Within r²SCAN+rVV10, C12H12I2N2Zn [C2/c] is found to have a magnitude of the Zn quadrupole coupling constant of 9.13 MHz, a highest NQR transition frequency for Zn of 2.60 MHz, a V_zz(I) of 38.7 ×10²¹ V/m², an EFG asymmetry (I) of 0.13, a magnitude of the I quadrupole coupling constant of 644 MHz and a highest NQR transition frequency for I of 193 MHz.
TiNbO4 [C2/m, #12] was studied in r²SCAN+U, where its magnitude of the Nb quadrupole coupling constant equals 21.2 MHz and its highest NQR transition frequency for Nb equals 3.29 MHz.